DFT results

1. Gd₂Th₂UO₁₀ (R3̄m): DFT-r2SCAN heat of formation -3.87 eV/atom
2. CaFe₃Co₂ (P6/mmm): DFT-r2SCAN heat of formation 0.08 eV/atom
3. Ta₄₈Ge₁₅Se (P1): DFT-r2SCAN heat of formation -0.32 eV/atom
4. Y₃Ge₄Br (Pmmn): r2SCAN+rVV10 heat of formation -1.00 eV/atom
5. Zr₅Ge₃O (P6₃/mcm): DFT-PBEsol heat of formation -1.38 eV/atom
6. Ac₂Zr₂O₇ (P2₁): DFT-HSE06 heat of formation -3.60 eV/atom
7. Pb15PtS32 (C2), no spin: DFT-HSE06 heat of formation -0.31 eV/atom
8. SrCu₂TiO₄ (P1̄): DFT-HSE06 heat of formation -2.13 eV/atom
9. Ba₄MgHf₃O₁₁ (Pmmm): DFT-r2SCAN heat of formation -3.42 eV/atom
10. La₂Cu₂In (P4/mbm): DFT-r2SCAN heat of formation -0.37 eV/atom
11. Ti₅Si₃Te (P2₁/c): DFT-r2SCAN heat of formation -0.80 eV/atom
12. NaTi₃Sb₅ (P6/mmm): r2SCAN+rVV10 heat of formation -0.37 eV/atom
13. YNiSn3 (I4/mmm): DFT-r2SCAN heat of formation -0.44 eV/atom
14. m-MgB₁₂C₂: DFT-r2SCAN heat of formation -0.19 eV/atom
15. Ti₄Nb₂SnB₁₀S₂ (P6̄m2): DFT-r2SCAN heat of formation -0.99 eV/atom
16. Au₂In₃ (P6₃/mmc): DFT-r2SCAN heat of formation -0.30 eV/atom
17. Ta8W (P-31m): r2SCAN+rVV10 heat of formation -0.02 eV/atom
18. HoScOs₄ (P6₃mc): DFT-r2SCAN heat of formation -0.40 eV/atom
19. Zn6GaHfTiO4N5 (Cc): DFT-HSE06 heat of formation -1.15 eV/atom
20. BaWO₄ (P2₁/c): DFT-r2SCAN heat of formation -2.84 eV/atom [experimental value: BaWO4 (I41/a): formation enthalpy = -1703 kJ/mol (298 K)]
21. Sr₂FeHfO₆ (C2/m): r2SCAN+rVV10 heat of formation -2.98 eV/atom
22. CeBiHf10O24 (P1), no spin: DFT-r2SCAN heat of formation -3.52 eV/atom
23. Ta2BSe2 (R-3m): r2SCAN+rVV10 heat of formation -0.78 eV/atom
24. Na₂LiAlH₆ (P2₁/c): DFT-r2SCAN heat of formation -0.30 eV/atom